{"formula": "strontium metasilicate (SrSiO3)", "sg": "Pm-3m, no. 221", "xc": "r²SCAN", "static dielectric constant κ": 20.6, "experimental value": "SrSiO3 (C2/c): static permittivity = 7 (approximate value)"}
{"formula": "BiMnS2Br", "sg": "C2/m", "xc": "HSE", "optical dielectric constant": 7.26, "refractive index n": 2.69, "birefringence Δn": 0.395, "reflectance in the transparent region below the gap": 0.210, "electronic polarizability volume [Å³ per formula unit]": 19.2}